- tetragonal CuAg₂PS₄ (space group #82): AFQMC on the volume (with the RPA's size correction) bulk modulus by AFQMC 69 GPa, volume by AFQMC 19.92 Å³ per atom, correction by AFQMC to the volume 0.0 %
- triclinic CrMnOF₂ (space group #1): r2SCAN+U formation energy -2.5 eV per atom
- trigonal RuY₂O₆ (space group #164): DFT-r2SCAN density 5.87 g/cm³, energy above competing phases 169 meV/atom, cohesive energy 5.97 eV/atom, states at Fermi level 0.25 per eV per atom
- rhombohedral GaCu₃O₆ (space group #166): DFT-r2SCAN calculated band gap 0.7 eV
- tetragonal WSc₂ (space group #129): DFT-r2SCAN volume 22 Å³ per atom
- monoclinic In₃Lu₂P₅ (space group #6): r2SCAN+rVV10 net magnetic moment 0.0 μB per atom
- tetragonal FeMnNiZnSm₂Ba₂O₁₀ (space group #115): r2SCANh (remark: 4f moments left out) net magnetic moment 0.0 μB per atom
- HoGaBr6 (space group P21/c): r2SCAN+rVV10 volume 34 Å³ per atom
- hexagonal Mn₂Nb (space group #194): r2SCAN+rVV10 volume 14 Å³ per atom
- monoclinic CuAs₂ (space group #14): DFT-HSE06 calculated band gap 1.1 eV
- tetragonal ScCa₃ (space group #123): DFT-r2SCAN calculated band gap 0.0 eV
- monoclinic MoWN₄ (space group #4): DFT-r2SCAN formation energy -0.2 eV per atom
- tetragonal NbTi₃Ge₂ (space group #107): DFT-r2SCAN formation energy -0.6 eV per atom
- Li2HfTeO6 (space group R3), (01-12) surface: r2SCAN+rVV10 surface energy 1.7 J/m²
- triclinic Ru₃Ta₂ (space group #2): DFT-r2SCAN density 14.40 g/cm³, energy above competing phases 100 meV/atom, cohesive energy 7.29 eV/atom, states at Fermi level 0.58 per eV per atom
- CaZr5C3 (space group P-3m1): DFT-r2SCAN volume 18 Å³ per atom
- monoclinic CrBi₂S₄ (space group #12): r2SCAN+rVV10 formation energy -0.6 eV per atom
- monoclinic PtZr₄Si₄ (space group #14): the RPA on formation and cohesion (on r2SCAN's orbitals) (remark: from hcp Zr) formation energy by the RPA -0.84 eV per atom
- monoclinic Ag₅H₂F₁₂ (space group #14): DFT-r2SCAN formation energy -1.4 eV per atom
- trigonal MoZnN₂ (space group #156): DFT-r2SCAN volume 10 Å³ per atom
- rhombohedral CoMn₄ (space group #166): DFT-r2SCAN bulk modulus 96 GPa
- tetragonal Fe₄Nb₂KP₄ (space group #139): DFT-r2SCAN volume 16 Å³ per atom
- tetragonal In₂PtSe₅ (space group #141): r2SCAN+rVV10 volume 25 Å³ per atom
- U2Os3Si (space group P63/mmc): DFT-r2SCAN bulk modulus 228 GPa